Simulation summary

- C7H12ClNO6 (P-1): r2SCAN+rVV10 average Bader volume of C 8.8 Å3, average Bader volume of H 2.7 Å3, average Bader volume of O 17.0 Å3, average Bader volume of N 13.0 Å3, average Bader volume of Cl 30.1 Å3
- MgZr2Pt (P4mm): r2SCAN ħω_p 4.29 eV, rms band velocity at the Fermi level 5.45 ×10⁵ m/s, ρ_0 × λ 15.2 ×10⁻¹⁶ Ω m², minimum plasma energy ħω_p 3.37 eV, max. plasma freq. 4.69 eV, product of resistivity and electron mean free path along the most favourable axis 12.8 ×10⁻¹⁶ Ω m²
- CuAu5 (P4/mmm): r2SCAN average Bader volume of Cu 10.8 Å3, average Bader volume of Au 17.7 Å3
- LaPu4S5 (C2/m): r2SCAN shortest Pu–S distance 2.81 Å, shortest La–S distance 2.91 Å
- HfP2S8 (P-4n2): r2SCAN+rVV10 m_e* 2.30 m_0
- TaNiIrZn (F-43m): r2SCAN ħω_p 0.52 eV, rms band velocity at the Fermi level 1.73 ×10⁵ m/s, ρ_0 × λ 339 ×10⁻¹⁶ Ω m²
- Y3Zn9In2 (Immm): r2SCAN bulk elastic modulus 79 GPa
- La4AsSe2S (P2/m): r2SCAN+rVV10 elastic modulus c11 129 GPa, elastic modulus c12 40.8 GPa, elastic modulus c13 59.1 GPa, elastic modulus c22 131 GPa, elastic modulus c23 60.4 GPa, elastic modulus c33 109 GPa
- Fe3F8·2H2O (P-1): r2SCAN+U effective density of states for holes at T = 300 K 1.2e+21 cm^-3, spacing between the uppermost valence band and the next one of like spin 2.96 eV, absolute VBM↑–VBM↓ separation 1.56 eV
- KAlS2 (C2/c): r2SCAN+rVV10 shifted to the HSE06 gap long-wavelength refractive index 1.91, high-frequency dielectric constant 3.66, n(589 nm) 1.96, static electronic birefringence 0.082, 589 nm birefringence 0.090, constringence 27
- GdS2 (P21/c): r2SCAN Weiss temperature -9.9 K
- Ag3F2 (I4/mmm): r2SCAN density of states at the Fermi level 0.090 per eV per atom
- Ba2Pt4ZnGa3 (P-4m2): r2SCAN imaginary part of the interband dielectric function at 3 eV 8.6, imaginary part of the interband dielectric function at 5 eV 5.1
- Tl2PbHfCl8 (P2/m): r2SCAN+rVV10 average Bader volume of Tl 32.5 Å3, average Bader volume of Pb 25.2 Å3, average Bader volume of Hf 11.5 Å3, average Bader volume of Cl 32.9 Å3
- Rb3Y3ZrTe8 (R-3m): r2SCAN+rVV10 average Bader charge of Rb 0.79 e, average Bader charge of Y 1.87 e, average Bader charge of Zr 1.88 e, average Bader charge of Te -1.23 e
- Sr3SeO6 (R-3): r2SCAN average Bader volume of Sr 16.4 Å3, average Bader volume of Se 6.2 Å3, average Bader volume of O 13.8 Å3